Task: estimate the DD-PBE0 on HSE06 geometries result for substitutional C on the Si site next to substitutional C on the Si site in β-Si3N4 (charge +1, spin 1/2, about Cs symmetry, nucleus: Si with 4 N at 1.71 to 1.77 Å, 3.95 Å from the atom with the most spin, mean of 2 alike) (remark: the isotropic part lacks core polarization).
Answer: isotropic hyperfine interaction with the ²⁹Si nucleus -3.25 MHz and anisotropic part b of the silicon-29 hyperfine interaction (where A∥ = a + 2b) -0.78 MHz

Q: What does r2SCAN on HSE06 geometries give for substitutional Al on the Si site next to substitutional B on the Si site in low quartz (SiO2) (charge -1, spin 1/2, about C1 symmetry, nucleus: Si with 4 O at 1.60 to 1.62 Å, 3.61 Å from the atom with the most spin) (remark: HSE06, which gave the structure, may spread the hole too far; the isotropic part lacks core polarization)?
A: The isotropic hyperfine interaction with the ²⁹Si nucleus is 3.77 MHz and the anisotropic part b of the silicon-29 hyperfine interaction (where A∥ = a + 2b) is -0.67 MHz.

Task: estimate the r2SCAN on HSE06 geometries result for a substitutional Al dopant next to a substitutional Pt dopant in diamond cubic Si (space group Fd-3m) (charge 0, spin 1/2, about C1 symmetry, nucleus: Si with 4 Si at 2.35 to 2.36 Å, 3.78 Å from the atom with the most spin) (remark: the isotropic part lacks core polarization).
Answer: isotropic hyperfine interaction with the ²⁹Si nucleus -19.0 MHz and anisotropic part b of the silicon-29 hyperfine interaction (where A∥ = a + 2b) -3.57 MHz

Task: estimate the DD-PBE0 on HSE06 geometries result for a C vacancy defect next to an interstitial H atom in 4H-SiC (4H polytype, charge 0, spin 1/2, on the quasi-cubic site of C, about Cs symmetry, nucleus: Si with 1 H at 1.75 Å and 3 C at 1.87 to 1.90 Å, with the most spin) (remark: the isotropic part lacks core polarization).
Answer: isotropic hyperfine interaction with the ²⁹Si nucleus -349 MHz and anisotropic part b of the silicon-29 hyperfine interaction (where A∥ = a + 2b) -43.7 MHz